Within DD-RSH-CAM with spin-orbit coupling, Si2AsH4 (R-3, No. 148) is found to have a theoretical DD-RSH-CAM direct–fundamental gap difference E_g,dir − E_g of 0.01 eV.
Li15CuNi4P8O32 (P1, No. 1) was studied in r2SCAN+U, where its E equals 80 GPa.
AlGaTe2 (P6_3mc, No. 186) was studied in r2SCAN+rVV10, where its V/N equals 30.8 Å³ per atom.
Within r2SCAN, Ca15TcO32 (I4/mmm, No. 139) (remark: the magnetic order is undecided) is found to have a net spin moment of 0.10 μB/atom.
Within r2SCAN+rVV10, the (0001) facet of strontium fluoroiodide (SrIF) (R-3m, No. 166) is found to have a surface energy σ of 0.09 J/m^2.
Within HSE06, Al2GaSc3ZnO10 (C2/c, No. 15) is found to have a theoretical E_g of 4.71 eV.
Within r2SCAN+rVV10, HfBiCs5O3 (P2_1/m, No. 11) is found to have a V/N of 31.9 Å³ per atom.
CuY2NaO4 (P-3m1, No. 164) was studied in HSE06, where its theoretical minimum vertical gap between the valence and conduction bands equals 4.33 eV, its theoretical E_gap with SO coupling equals 4.15 eV, its calculated density equals 4.69 g/cm^3 and its energy relative to competing phases equals 17 meV atom⁻¹.
The (100) facet of SnHg7As4I6 (P2_13, No. 198) was studied in r2SCAN+rVV10, where its surface energy σ equals 0.36 J/m^2.
H at an interstitial site (H_{i}) in Be2GeSiAs4 (Pc, No. 7) was studied in r2SCAN, against HSE06's band edges, where its donor ionization energy equals 0.59 eV, its acceptor level above the VBM equals 0.48 eV, its ionization energy of the deepest defect level, measured from the nearer band edge equals 0.48 eV and its defect formation energy of interstitial hydrogen in the +1 charge state for E_F at the top of the valence band equals 1.56 eV.
Within r2SCAN, the (001) facet of Hf7PdO16 (P1, No. 1) (remark: may be polar) is found to have a surface energy σ of 1.33 J/m^2.
The (110) surface of D022 TiAl3 (I4/mmm) was studied in r2SCAN, where its vacuum work function equals 4.18 eV.
Within r2SCAN, Be2VC2 (P-3m1, No. 164) is found to have an energy relative to competing phases of 88 meV atom⁻¹ and a N(E_F) of 0.24 per eV per atom.
Within G0W0 from r2SCAN, Ca3OBr6 (P-3, No. 147) is found to have a theoretical G0W0 band gap of 6.13 eV.
CuNa4Cl5 (C2/m, No. 12) was studied in r2SCAN, where its V/N equals 22.3 Å³ per atom.
Within r2SCAN+rVV10, Nb3VO22S4 (P1, No. 1) is found to have a calculated density of 3.54 g/cm^3, an energy relative to competing phases of 17 meV atom⁻¹ and a cohesive energy of the solid of 5.37 eV/atom.
Within r2SCAN+rVV10, La7BaAs6S2 (Pmmm, No. 47) is found to have a surface energy of the most stable facet and termination of 0.42 J/m^2 and a WF of the most easily formed facet in its most stable termination of 1.44 eV.
Within r2SCAN, Ti3K4S14 (C2/c, No. 15) is found to have a r2SCAN-calculated ε_inf of 5.17.
Within r2SCAN, the (010) surface of Ca24CuMg7O32 (Fmmm) is found to have a surface energy σ of 0.75 J/m^2.
Within r2SCAN, GaScO3 (P6_3/mmc, No. 194) is found to have a bulk modulus B_0 of 204 GPa.
CrNi8Ge8Te7O48 (P312, No. 149) was studied in r2SCAN+U, where its bulk modulus B_0 equals 160 GPa.
Within HSEsol, C49-titanium disilicide is found to have a theoretical E_g of 0.00 eV. When it is measured, the band gap is 0 eV (C49, metallic, no gap).
Within derived from HSE06, and from the study of doping limits (r2SCAN+rVV10, against HSE06's band edges), Al2Ga3Zn3CdCsTe3Se9 (P1, No. 1) is found to have a width of the Fermi-level window between the doping limits of 0.52 eV.
Ni2GeTe (P3m1, No. 156) was studied in r2SCAN, where its bulk modulus B_0 equals 46 GPa.